- Cs<sub>6</sub>Ag<sub>3</sub>BiTa<sub>2</sub>Te<sub>12</sub> [No. 15]: HSE06 calculated lowest direct bandgap 0.84 eV, calculated E<sub>g</sub>^SOC 0.78 eV
- Pt<sub>3</sub>GaGe<sub>5</sub> [No. 44]: r2SCAN bulk modulus 130 GPa
- BaRu<sub>2</sub>Al<sub>9</sub> [No. 191]: r2SCAN G-modulus 44 GPa, Young's modulus (Y) 112 GPa
- TiGeO<sub>4</sub> [No. 119]: r2SCAN magnetic moment per atom 0.0 μB per atom
- LiScZr<sub>2</sub>N<sub>4</sub> [No. 166]: HSE06 calculated lowest direct bandgap 3.19 eV, calculated E<sub>g</sub>^SOC 2.29 eV
- TeS<sub>2</sub> [No. 164]: rev-vdW-DF2 volume per atom 24 Å^3/atom
- LiMg<sub>2</sub>GaTe<sub>4</sub> [No. 121], start: r²SCAN: G0W0@r²SCAN minimum over k of E<sub>c</sub>(k) − E<sub>v</sub>(k) in r2SCAN-based G0W0 3.51 eV, minimum direct gap minus fundamental gap from G0W0 on top of r2SCAN 0.21 eV
- Nb<sub>2</sub>SiB<sub>2</sub> [No. 59], (001) facet: r2SCAN ΔE<sub>ads</sub> of undissociated H<sub>2</sub>O at the r²SCAN level -0.12 eV
- LiB<sub>6</sub>C [No. 38], (120) facet: r2SCAN surface energy σ 3.1 J/m^2
- HfNbC [No. 156], neutral V<sub>C</sub> defect: r2SCAN net moment change per monovacancy (ΔM<sub>vac</sub>) -9.35 μ_B
- CoZn<sub>2</sub> [No. 164]: r2SCAN volume per atom 13 Å^3/atom
- TiIrP [No. 216], (311) facet: r2SCAN (remark: may be polar) surface energy σ 2.2 J/m^2
- Tl<sub>2</sub>CdO<sub>2</sub> [No. 186]: HSE06 calculated energy band gap 1.2 eV
- Bi<sub>2</sub>MgO<sub>6</sub> [No. 87]: r2SCAN E<sub>f</sub> -1.3 eV atom⁻¹
- Rb7Hf32Cl39 [C2/m]: r²SCAN+rVV10 E<sub>f</sub> -1.6 eV atom⁻¹
- NiHfTiO<sub>5</sub> [No. 62]: r²SCAN+U volume per atom 12 Å^3/atom
- GaAl<sub>4</sub>As<sub>5</sub> [No. 36]: r²SCAN+rVV10 G-modulus 44 GPa
- Cu2Zn2Ge [P-3m1]: PBEsol G-modulus 44 GPa, Young's modulus (Y) 115 GPa
- Ti<sub>8</sub>VB<sub>18</sub> [No. 191]: PBEsol E<sub>f</sub> -1.1 eV atom⁻¹
- Au2TiTe6 [P-31m]: r²SCAN+D4 calculated density 8.36 g cm⁻³, energy above the convex hull of competing phases 106 meV per atom, density of states at the Fermi level 0.53 per eV per atom
- NaTh<sub>2</sub>O<sub>2</sub>Te<sub>2</sub>Cl [No. 139]: r²SCAN+rVV10 volume per atom 25 Å^3/atom
- BeSiB<sub>2</sub>P<sub>4</sub> [No. 82]: r2SCAN G-modulus 112 GPa, Young's modulus (Y) 261 GPa
- Y<sub>3</sub>MoO<sub>6</sub> [No. 148]: r²SCAN+U largest atom-resolved magnetic moment 1.82 μ_B, μ_0M_s 0.00 T, energy of the lowest non-ferromagnetic order relative to the ferromagnetic state -1 meV per magnetic atom
- BaMg2Bi2 [R-3m]: HSE06+D3 calculated energy band gap 0.6 eV